DFT results

formula; system; theory; remark; result
TiN (100), bare; imidazole adsorbed, 1.16 nm² supercell, gas pressure 10 Pa; transition-state theory on rev-vdW-DF2//r2SCAN+rVV10; "not checked against measurements; its electronic state is in doubt"; log10 of the equilibrium site occupancy (fraction of sites) by the intact molecule at 250 °C, neglecting reactions -3.5
methylated a-SiO2 representing SiOCH, with surface densities of 2.8 nm⁻² for Si-CH3 and 1.4 nm⁻² for OH; TaCl5 adsorbed, 1.45 nm² supercell, gas pressure 10 Pa; transition-state theory on HSE06-D3(BJ)//r2SCAN+rVV10; "not checked against measurements; one patch of a glass that a learned potential made; the slab may have a lower form"; log10 of the equilibrium site occupancy (fraction of sites) by the intact molecule at 250 °C, neglecting reactions -4.2
Cu (111), bare; "tricarbonyl(trimethylenemethane)ruthenium adsorbed on a full inhibitor layer of diethyl sulfide (bound by Et2S → C4H9S* + ½ H2; 2.7 per nm²), less one molecule per cell,, 1.48 nm² supercell, gas pressure 10 Pa"; transition-state theory on optB88-vdW//r2SCAN+rVV10; "not checked against measurements; the inhibitors move aside, over an unknown barrier; with estimated vibrations"; log10 of the equilibrium site occupancy (fraction of sites) by the intact molecule at 250 °C, neglecting reactions -10.5
W (110), bare; "tetrakis(ethylmethylamido)hafnium adsorbed on a full inhibitor layer of trimethoxy(propyl)silane (bound by Si(nPr)(OMe)3 → SiC5H13O2* + CH2O* + ½ H2; 2.0 per nm²), 1.48 nm² supercell, gas pressure 10 Pa"; transition-state theory on rev-vdW-DF2//r2SCAN+rVV10; "not checked against measurements; with estimated vibrations"; log10 of the equilibrium site occupancy (fraction of sites) by the intact molecule at 250 °C, neglecting reactions -9.2
amorphous Si3N4 with 4.3 NH2 and 4.3 NH per nm²; "HfCl4 adsorbed on a full inhibitor layer of benzenethiol (bound by PhSH + NH2* → C6H5S* + NH3; 3.4 per nm²), 1.16 nm² cell, gas at 10 Pa"; transition-state theory on ωB97M-V//r2SCAN+rVV10; "not checked against measurements; one patch of a glass that a learned potential made; the slab has a lower form; with estimated vibrations"; log10 of the equilibrium site occupancy (fraction of sites) by the intact molecule at 250 °C, neglecting reactions -8.2
amorphous HfO2 with 6.7 OH/nm²; acetylacetone (enol) adsorbed, 1.19 nm² supercell, gas pressure 10 Pa; transition-state theory on HSE06-D3(BJ)//r2SCAN+rVV10; "not checked against measurements; one patch of a glass that a learned potential made"; log10 of the equilibrium site occupancy (fraction of sites) by the intact molecule at 250 °C, neglecting reactions -0.9
Mo (110), bare; "MoO2Cl2 adsorbed on a full inhibitor layer of pyrrole (bound by pyrrole → C4H4N* + ½ H2; 4.6 per nm²), 1.54 nm² supercell, gas pressure 10 Pa"; transition-state theory on r2SCAN+rVV10; "not checked against measurements; the adsorbed precursor is ionized, so this holds only at about one per cell; with estimated vibrations"; log10 of the equilibrium site occupancy (fraction of sites) by the intact molecule at 400 °C, neglecting reactions -7.3
amorphous Al2O3 with 7.2 OH/nm²; "MoCl5 adsorbed on a full inhibitor layer of benzotriazole (bound by benzotriazole + OH* → C6H4N3* + H2O; 3.6 per nm²), less one molecule per cell,, 1.11 nm² supercell, gas pressure 10 Pa"; transition-state theory on r2SCAN+rVV10; "not checked against measurements; one patch of a glass that a learned potential made; the slab has a lower form; with estimated vibrations"; log10 of the equilibrium site occupancy (fraction of sites) by the intact molecule at 400 °C, neglecting reactions -3.5
hydroxylated m-ZrO2(-111) with 4.5 bridging OH/nm²; "MoO2Cl2 adsorbed on a full inhibitor layer of aniline (bound by aniline + OH* → C6H6N* + H2O; 2.3 per nm²), 1.33 nm² supercell, gas pressure 10 Pa"; transition-state theory on rev-vdW-DF2//r2SCAN+rVV10; "not checked against measurements; with estimated vibrations"; log10 of the equilibrium site occupancy (fraction of sites) by the intact molecule at 400 °C, neglecting reactions -1.4
Cu2O(100) with 5.6 bridging OH/nm² (model of native copper oxide); MoO2Br2 adsorbed, 1.43 nm² supercell, gas pressure 10 Pa; transition-state theory on optB88-vdW//r2SCAN+rVV10; "not checked against measurements; an electron probably moves on adsorption; its electronic state is in doubt"; log10 of the equilibrium site occupancy (fraction of sites) by the intact molecule at 250 °C, neglecting reactions -4.0
Ru (0001), bare; "tetrakis(dimethylamido)hafnium adsorbed on a full inhibitor layer of HCOOH (bound by HCOOH → CHO2* + ½ H2; 7.6 per nm²), 1.57 nm² supercell, gas pressure 10 Pa"; transition-state theory on rev-vdW-DF2//r2SCAN+rVV10; "not checked against measurements; with estimated vibrations"; log10 of the equilibrium site occupancy (fraction of sites) by the intact molecule at 250 °C, neglecting reactions -8.4
amorphous TiO2 with 4.1 OH/nm²; "HfCl4 adsorbed on a full inhibitor layer of (dimethylamino)trimethylsilane (bound by SiMe3(NMe2) + H* → SiC3H9* + C2H7N; 3.4 per nm²), 1.46 nm² supercell, gas pressure 10 Pa"; transition-state theory on ωB97M-V//r2SCAN+rVV10; "not checked against measurements; it binds more strongly between the inhibitors; one patch of a glass that a learned potential made; rates may be too high at low temperature; with estimated vibrations"; log10 of the equilibrium site occupancy (fraction of sites) by the intact molecule at 250 °C, neglecting reactions -8.7